DFT results

| Compound | Space group | Case | Theory | Remark | Result |
|---|---|---|---|---|---|
| TaPd2Al | P63/mmc | - | PBEsol | - | energy of formation -0.48 eV per atom |
| CuFeBr2I2 | P1 | - | mTASK | - | largest spin moment on one atom 3.946 μB |
| TiTaMoCo | F-43m | - | HSE06 | - | bulk modulus 216 GPa |
| Ti7Mn2 | C2/m | (001) in-plane biaxial strain of +1.6% | r2SCAN | - | volume 15.8 Å³ per atom |
| CoPt6Al | P4/mmm | - | PBEsol | - | volume 14.3 Å³ per atom |
| ScPtAg2 | P4/mmm | - | MN12-SX | - | theoretical band gap 0.00 eV |
| monoclinic ZnWO4 | - | (010) in-plane biaxial strain of -2% | GAM | doubtful | hole mass (harmonic mean over directions) 1.450 m_e |
| Sr2In6Cd | P-3m1 | - | PBEsol+SOC | - | density of states within about 0.2 eV of the Fermi level 0.437 states/eV per atom |